DFT results

compound; space group; case; functional; remark; result
WMoRu5Ag; Amm2; +2.4% (001) biaxial strain, out-of-plane dimension fixed; PET-MAD-S 1.6 (machine-learned potential); -; "total energy per atom referenced to zero strain 28.78 meV/atom; average in-plane stress (tensile positive) 12.96 GPa"
MnPd5Si; P4/mmm; +2.4% biaxial strain in the (001) plane; DFT-PBEsol; -; "total energy per atom referenced to zero strain 12.22 meV/atom; average in-plane stress (tensile positive) 5.105 GPa"
Mn4N; Pm-3m; uniaxial strain ∥ [111]: -1.6%; MACE-MPA-0 (machine-learned potential); -; "total energy per atom referenced to zero strain 1.988 meV/atom; uniaxial stress (tension positive) -3.797 GPa"
RhGa; P213; +2% biaxial strain in the (001) plane; DFT-PBEsol; -; "total energy per atom referenced to zero strain 9.449 meV/atom; average in-plane stress (tensile positive) 5.454 GPa"
Bi2O2Se; I4/mmm; +1.5% uniaxial strain along [100]; PET-MAD-S 1.6 (machine-learned potential); -; "total energy per atom referenced to zero strain 1.604 meV/atom; uniaxial stress (tension positive) 1.839 GPa"
PbHfS3; R-3; +2.25% [11-20]/[0001] shear strain; DFT-PBEsol; -; "total energy per atom referenced to zero strain 0.757 meV/atom; shear stress 0.443 GPa"
InGaO3; P6_1; under uniaxial strain of -3% in the [0001] direction, other dimensions fixed; DFT (r2SCAN); -; "total energy per atom referenced to zero strain 5.362 meV/atom; uniaxial stress (tension positive) -3.253 GPa"
SC16 GaAs; -; under uniaxial strain of -4.5% in the [111] direction, other dimensions fixed; Tersoff (force field); -; "total energy per atom referenced to zero strain 3.137 meV/atom; uniaxial stress (tension positive) -2.391 GPa"
Cu2ZnSi2; C2/m; -2% biaxial strain in the (001) plane; DFT-PBEsol; doubtful; total energy per atom referenced to zero strain 2.457 meV/atom
CdSnZn2Te4; I-4; +1.5% (001) biaxial strain, out-of-plane dimension fixed; DFT-PBEsol; -; "total energy per atom referenced to zero strain 3.726 meV/atom; average in-plane stress (tensile positive) 1.254 GPa"
Pb5STe2Se2; Imm2; +1.5% uniaxial strain along [010]; DFT-PBEsol; -; "total energy per atom referenced to zero strain 2.434 meV/atom; uniaxial stress (tension positive) 1.722 GPa"
NiCr2SnO6; R3; biaxial ε∥ = -1.5%, (11-20) plane; rigid-ion Morse (force field); -; "total energy per atom referenced to zero strain 5.370 meV/atom; average in-plane stress (tensile positive) -5.584 GPa"
AlB5N6; P3m1; biaxial ε∥ = -3.6%, (10-10) plane; DFT (r2SCAN); -; "total energy per atom referenced to zero strain 53.16 meV/atom; average in-plane stress (tensile positive) -37.48 GPa"
Hf2ZrO; Cc; biaxial ε∥ = +1%, (001) plane; MACE-MPA-0 (machine-learned potential); -; "total energy per atom referenced to zero strain 2.951 meV/atom; average in-plane stress (tensile positive) 2.675 GPa"
Zr2CoNi; Amm2; uniaxial strain ∥ [001]: -3%; EAM (force field); doubtful: it relaxed to a cell whose proportions differ from the given one's by over 8%; "total energy per atom referenced to zero strain 8.269 meV/atom; uniaxial stress (tension positive) -5.626 GPa"
BaPd2S4; P2_1/m; biaxial ε∥ = -1.6%, (001) plane; PET-OMat-S (machine-learned potential); -; "total energy per atom referenced to zero strain 2.825 meV/atom; average in-plane stress (tensile positive) -1.228 GPa"
HgCdSTe; R3m; biaxial ε∥ = -1%, (0001) plane; SG4; -; "total energy per atom referenced to zero strain 1.559 meV/atom; average in-plane stress (tensile positive) -0.777 GPa"
Hf2Ge; I4/mcm; under uniaxial strain of +3% in the [110] direction, other dimensions fixed; DFT (r2SCAN); doubtful; total energy per atom referenced to zero strain 13.25 meV/atom
CH4N2Se; P-42_1m; biaxial ε∥ = +1%, (001) plane; MACE-MPA-0+D3(BJ) (machine-learned potential); -; "total energy per atom referenced to zero strain 0.210 meV/atom; average in-plane stress (tensile positive) 0.239 GPa"
Bi8Te3; R-3m; -3% uniaxial strain along [0001], other dimensions held; GFN1-xTB (tight binding); -; "total energy per atom referenced to zero strain 8.201 meV/atom; uniaxial stress (tension positive) -2.797 GPa"
InBi; P4/nmm; biaxial ε∥ = +2.4%, (110) plane; PET-MAD-S 1.6 (machine-learned potential); doubtful: it relaxed to a cell whose proportions differ from the given one's by over 8%; "total energy per atom referenced to zero strain 2.952 meV/atom; average in-plane stress (tensile positive) 0.626 GPa"
ordered BaZn3.5Cd0.5; P-4m2; uniaxial strain ∥ [110]: -1%; SevenNet-0 (machine-learned potential); -; "total energy per atom referenced to zero strain 0.123 meV/atom; uniaxial stress (tension positive) -0.168 GPa"
B7As3Sb4; R3; biaxial ε∥ = -3.6%, (0001) plane; hybrid DFT (HSE06); doubtful: two programs disagree under PBEsol; total energy per atom referenced to zero strain 45.53 meV/atom
Pb2Cd2SnS5; I4mm; biaxial ε∥ = +1%, (110) plane; PET-OMAD-S (machine-learned potential); -; "total energy per atom referenced to zero strain 1.799 meV/atom; average in-plane stress (tensile positive) 1.224 GPa"
Hg3SSe2; P3m1; uniaxial strain ∥ [0001]: -2%; DFT-PBEsol; -; "total energy per atom referenced to zero strain 2.141 meV/atom; uniaxial stress (tension positive) -1.208 GPa"
SrAg4Zn; P-6m2; +1% biaxial strain in the (0001) plane; rMS-RPBEl; -; "total energy per atom referenced to zero strain 1.060 meV/atom; average in-plane stress (tensile positive) 1.060 GPa"
Cd2HfTiO6; R3; -1.5% uniaxial strain along [0001]; DFT-PBEsol; -; "total energy per atom referenced to zero strain 1.339 meV/atom; uniaxial stress (tension positive) -2.184 GPa"
Sr5CaO6; C2/m; biaxial ε∥ = -1%, (010) plane; DFT-PBEsol; -; "total energy per atom referenced to zero strain 2.227 meV/atom; average in-plane stress (tensile positive) -2.035 GPa"
Sc6S2OSe6; Imm2; biaxial ε∥ = -2.4%, (001) plane; DFT (r2SCAN); -; "total energy per atom referenced to zero strain 3.402 meV/atom; average in-plane stress (tensile positive) -0.723 GPa"
SnS2; P21/c; -3% biaxial strain in the (100) plane; rev-vdW-DF2; -; "total energy per atom referenced to zero strain 6.612 meV/atom; average in-plane stress (tensile positive) -1.114 GPa"
CsY2TlTe4; P-6m2; -1.2% biaxial strain in the (0001) plane; DFT-PBEsol; -; "total energy per atom referenced to zero strain 1.911 meV/atom; average in-plane stress (tensile positive) -0.682 GPa"
InAl5As5Sb; Cm; uniaxial strain ∥ [010]: +1.6%; PET-OMat-S (machine-learned potential); -; "total energy per atom referenced to zero strain 1.769 meV/atom; uniaxial stress (tension positive) 1.380 GPa"